{"formula": "MoVW₆", "sg": "P4/mmm", "xc": "r²SCAN", "reflectance (450 nm) [%]": 52, "reflectance (550 nm) [%]": 54, "reflectance (633 nm) [%]": 57, "reflectance (650 nm) [%]": 58}
{"formula": "Ag₃CsDy₂Te₅", "sg": "Cmcm", "xc": "r2SCAN+rVV10 shifted to the HSE06 gap", "remark": "4f levels left out", "calculated onset above band gap [eV]": 0.46, "onset of direct absorption at 10 per μm [eV]": 2.53, "direct absorption at 589 nm [per μm]": 1.2, "efficiency of an ideal solar cell 0.5 μm thick by direct absorption [%]": 16.5}
{"formula": "CsH₂KPd", "sg": "I4mm", "xc": "r²SCAN", "electron mass (in the ab plane) [m_e]": 0.38, "electron mass (along c) [m_e]": 0.63}
{"formula": "Ag₂Cr₂O₇", "sg": "C2/m", "xc": "r²SCAN", "elastic constant (C11) [GPa]": 92.5, "elastic constant (C12) [GPa]": 34.6, "elastic constant (C13) [GPa]": 44.2, "elastic constant (C22) [GPa]": 70.2, "elastic constant (C23) [GPa]": 55.5, "elastic constant (C33) [GPa]": 70.6}
{"formula": "ordered WTe₀.₅Se₁.₅", "sg": "P3m1", "xc": "GW (G₀W₀@r2SCAN)", "calculated band gap [eV]": 1.25}
{"formula": "Al₂Au₃", "sg": "Pnma", "xc": "r²SCAN", "mean Bader charge (Au) [e]": -1.30, "mean Bader charge (Al) [e]": 1.96}
{"formula": "Cl₃INp", "sg": "P2₁/m", "xc": "r2SCAN+rVV10", "hole mass (along b) [m_e]": 1.4, "hole mass (along a) [m_e]": 5.3, "hole mass (normal to the ab plane) [m_e]": 34}
{"formula": "Ag₂Cl₈NbRb", "sg": "P1̄", "xc": "r2SCAN+rVV10", "energy above hull [meV/atom]": 90, "cohesive energy [eV/atom]": 3.39, "density [g/cm³]": 3.44}